| formula | case | method | remark | Hf 4f7/2 core-level binding energy (CLBE, from the surface's pre-adsorption vacuum level, aligned to one measured peak) [eV] |
|---|---|---|---|---|
| hydroxylated monoclinic HfO2(001) surface (7.6 bridging OH/nm²) | surface Hf atom (bonded to 6 O, and to Cl of the adsorbate; 1.1 Å below the adsorbate-free surface's top heavy atom) beside the adsorbed product of the step O-H* + Si2Cl6 → O-Si(SiCl3)Cl2* + HCl (SiCl3 = trichlorosilyl), surface coverage 0.95 nm⁻² | PBEsol ΔSCF on r²SCAN+rVV10 geometries | its lab check passed, but had no case like this; its calibration, in a metal, may not carry over; the product may have lower forms; less sure for a transition metal in a compound | 20.90 |